First-principles data

We ran GGA-PBEsol on Na2MgCl4 in Cmmm (remark: without LO-TO splitting) and found that its top zone-centre optical mode is 305 cm⁻¹.